Sr3AsP (P3m1) / DFT-PBEsol / orientationally averaged effective hole mass (harmonic average) 0.313 mₑ / Sr3P2–Sr3As2 mixing energy (P-3m1 endmembers as reference) 3.178 meV per atom
orthorhombic ZrRb2Br3Cl3 (Fmm2) / MS1 (remark: doubtful) / orientationally averaged effective hole mass (harmonic average) 1.282 mₑ
monoclinic CdZnSnCaO4 (Pm) / DFT-PBEsol / orientationally averaged effective hole mass (harmonic average) 1.096 mₑ / highest Γ-point phonon frequency of the simulation cell 532.7 cm^-1
hexagonal zirconium diselenide (P6_3mc) / TASK / orientationally averaged effective hole mass (harmonic average) 0.331 mₑ
Y2TaNbN4O2 (C2) / vdW-DF2 / orientationally averaged effective hole mass (harmonic average) 1.695 mₑ
rhombohedral PdMgO3 (R-3) / TM / orientationally averaged effective hole mass (harmonic average) 3.383 mₑ
Ac2SiBr2 (P-3m1) / rev-vdW-DF2 (remark: doubtful) / orientationally averaged effective hole mass (harmonic average) 0.529 mₑ
tetragonal MnUBa2S2O4 (I4/mmm) / PBEsol+SOC / orientationally averaged effective hole mass (harmonic average) 1.384 mₑ / max. atomic spin moment ms 4.249 Bohr magnetons / max. abs. orbital moment on a single atom 0.180 Bohr magnetons
monoclinic Ga4AlNP4 (Cm) / DFT-r2SCAN / orientationally averaged effective hole mass (harmonic average) 0.348 mₑ / Ga5NP4–Al5NP4 mixing energy (Imm2 endmembers as reference) -12.41 meV per atom
trigonal Li2TeF6 (P312) / DFT-r2SCAN / orientationally averaged effective hole mass (harmonic average) 2.061 mₑ
rhombohedral Te2As2Se (R-3m) / r2SCAN+D3(BJ) (remark: doubtful) / orientationally averaged effective hole mass (harmonic average) 0.249 mₑ
rhombohedral gallium fluoride (R-3m) / DFT (LDA) (remark: doubtful) / orientationally averaged effective hole mass (harmonic average) 2.379 mₑ
monoclinic USb2O6 (C2/m), two-dimensional (2D) nanosheet, 2 monolayers / rVV10 / orientationally averaged effective hole mass (harmonic average) 1.795 mₑ
Ca6S2OCl6 (P-31m) / PBEsol+D3 / orientationally averaged effective hole mass (harmonic average) 0.940 mₑ / Hill shear modulus 17.90 GPa / Hill Young's modulus EH 45.90 GPa / highest Γ-point phonon frequency of the simulation cell 321.8 cm^-1 / Ca2SCl2–Ca2OCl2 mixing energy (P-3m1 endmembers as reference) 35.37 meV per atom / νH 0.282
AgAuAl2STe3 (P1) / EV93 / orientationally averaged effective hole mass (harmonic average) 0.297 mₑ
monoclinic TlCs2H3F6 (C2/m) / optPBE-vdW (remark: doubtful) / orientationally averaged effective hole mass (harmonic average) 4.357 mₑ
orthorhombic AuRb3K2O2Te (Pmm2) / DFT-r2SCAN (remark: doubtful) / orientationally averaged effective hole mass (harmonic average) 2.080 mₑ
RbNaCdTeSe (Ama2) / DFT-PBEsol / orientationally averaged effective hole mass (harmonic average) 0.451 mₑ / highest Γ-point phonon frequency of the simulation cell 214.7 cm^-1 / RbNaCdTe2–RbNaCdSe2 mixing energy (P2/m endmembers as reference) 2.993 meV per atom
cubic Sr8N4O (F-43m) / DFT-r2SCAN / orientationally averaged effective hole mass (harmonic average) 0.716 mₑ
triclinic Al4AuAg3S2Te6 (P1) / EV93 / orientationally averaged effective hole mass (harmonic average) 0.328 mₑ
monoclinic InSbS3 (C2/m), two-dimensional (2D) nanosheet, 2 monolayers / rVV10 / orientationally averaged effective hole mass (harmonic average) 0.798 mₑ
ScNbO4 (C2/c) / vdW-DF2 (remark: doubtful) / orientationally averaged effective hole mass (harmonic average) 2.432 mₑ
monoclinic BaSiSe3 (C2/m) / DFT-r2SCAN (remark: doubtful) / orientationally averaged effective hole mass (harmonic average) 1.115 mₑ
orthorhombic AuAgK2C4 (Pmmm) / DFT-PBEsol (remark: doubtful) / orientationally averaged effective hole mass (harmonic average) 0.647 mₑ
Zr2Ni2GaSb (I-42d) / DFT-r2SCAN / orientationally averaged effective hole mass (harmonic average) 0.790 mₑ
orthorhombic AuLuBaTe3 (Cmcm) / DFT-r2SCAN / orientationally averaged effective hole mass (harmonic average) 0.313 mₑ / highest Γ-point phonon frequency of the simulation cell 137.6 cm^-1
orthorhombic ordered Sn0.75Ge0.25Se (Cmc2_1) / r2SCAN+rVV10 / orientationally averaged effective hole mass (harmonic average) 0.425 mₑ / SnSe–GeSe mixing energy (Pnma endmembers as reference) 4.110 meV per atom
monoclinic La2InScSe6 (Pm) / rev-vdW-DF2 / orientationally averaged effective hole mass (harmonic average) 0.482 mₑ
monoclinic SnAg2Sc2S6 (C2/m) / DFT-r2SCAN / orientationally averaged effective hole mass (harmonic average) 0.710 mₑ
trigonal Sn3S5Se (P31m), two-dimensional (2D) nanosheet, 1 monolayer / DFT (LDA) / orientationally averaged effective hole mass (harmonic average) 0.419 mₑ
trigonal SnInScF6 (P3) / v2-sregTM / orientationally averaged effective hole mass (harmonic average) 3.917 mₑ
MgZn2CdSSeTe2 (P1) / DFT-r2SCAN / orientationally averaged effective hole mass (harmonic average) 0.394 mₑ / Zn2Cd2SSeTe2–Mg2Zn2SSeTe2 mixing energy (P-4 endmembers as reference) -0.580 meV per atom